Computed values

MACE-MPA-0 (machine-learned potential) gives Au2ZrYGe2 (space group No. 156) a Voigt–Reuss–Hill shear modulus of 39.63 GPa, a VRH Young's modulus of 104.2 GPa, a C11 of 158.0 GPa, a C12 of 81.17 GPa, a C13 of 75.61 GPa and a C33 of 95.70 GPa. PET-OMat-S (machine-learned potential) predicts that Be2SrP2 (space group No. 139) has a Voigt–Reuss–Hill shear modulus of 33.47 GPa, a VRH Young's modulus of 85.73 GPa, a C11 of 159.0 GPa, a C12 of 15.59 GPa, a C13 of 33.02 GPa and a C33 of 108.8 GPa. PET-OMat-S (machine-learned potential) predicts that In2CuAgTe4 (space group No. 121) has a Voigt–Reuss–Hill shear modulus of 15.39 GPa, a VRH Young's modulus of 40.90 GPa, a C11 of 52.76 GPa, a C12 of 34.22 GPa, a C13 of 33.35 GPa and a C33 of 50.88 GPa. PBEsol gives Zn2Ag2SrBa (space group No. 164) a Voigt–Reuss–Hill shear modulus of 11.34 GPa, a VRH Young's modulus of 30.81 GPa, a C11 of 68.26 GPa, a C12 of 43.04 GPa, a C13 of 31.35 GPa and a C33 of 30.70 GPa. PET-OMAD-S+D3(BJ) (machine-learned potential) predicts that Cd7MgSSe7 (space group No. 156) has a Voigt–Reuss–Hill shear modulus of 12.60 GPa, a VRH Young's modulus of 35.17 GPa, a C11 of 73.64 GPa, a C12 of 51.16 GPa, a C13 of 42.47 GPa and a C33 of 84.90 GPa. PET-OMAD-S+D3(BJ) (machine-learned potential) gives SnHf2S4Se2 (space group No. 8) a Voigt–Reuss–Hill shear modulus of 27.21 GPa, a VRH Young's modulus of 67.11 GPa, a maximum zone-centre phonon frequency ω_max of the modelled cell of 320.9 cm⁻¹, a mixing energy relative to Sn3S4Se2 and Hf3S4Se2 in the Cm structure of 40.95 meV per atom and a VRH Poisson's ratio of 0.233. PET-OMAD-S (machine-learned potential) gives half-Heusler NiScSb (space group No. 216) a Voigt–Reuss–Hill shear modulus of 62.90 GPa, a VRH Young's modulus of 158.1 GPa, a C11 of 197.0 GPa, a C12 of 63.80 GPa, a C44 of 60.54 GPa and a maximum zone-centre phonon frequency ω_max of the modelled cell of 254.6 cm⁻¹. PET-MAD-S 1.6 (machine-learned potential) predicts that MgHg3S4 (space group P-43m) has a Voigt–Reuss–Hill shear modulus of 14.06 GPa, a VRH Young's modulus of 38.85 GPa, a C11 of 64.57 GPa, a C12 of 50.01 GPa, a C44 of 21.80 GPa and a VRH Poisson's ratio of 0.382. PET-OMat-S (machine-learned potential) predicts that ordered HfTe0.5Se0.5 (space group No. 7) has a Voigt–Reuss–Hill shear modulus of 61.55 GPa, a VRH Young's modulus of 157.3 GPa, a maximum zone-centre phonon frequency ω_max of the modelled cell of 217.1 cm⁻¹, a mixing energy relative to HfSe and HfTe in the I41md structure of 54.96 meV per atom, a VRH Poisson's ratio of 0.278 and an isotropic aggregate VP of 4.305 km s⁻¹. LDA predicts that InTlCuAgS4 (space group No. 82) has a Voigt–Reuss–Hill shear modulus of 20.36 GPa, a VRH Young's modulus of 55.74 GPa, a C11 of 86.93 GPa, a C12 of 64.18 GPa, a C13 of 62.72 GPa and a C33 of 85.30 GPa. PBEsol gives Rb2TeO4 (space group No. 121) a Voigt–Reuss–Hill shear modulus of 2.99 GPa, a VRH Young's modulus of 8.44 GPa, a C11 of 25.02 GPa, a C12 of 16.12 GPa and a C13 of 13.76 GPa. MACE-MPA-0 (machine-learned potential) predicts that AlMo4MgC2 (space group No. 187) has a Voigt–Reuss–Hill shear modulus of 70.80 GPa, a VRH Young's modulus of 183.3 GPa, a C11 of 238.4 GPa, a C12 of 95.34 GPa, a C13 of 106.8 GPa and a C33 of 242.3 GPa.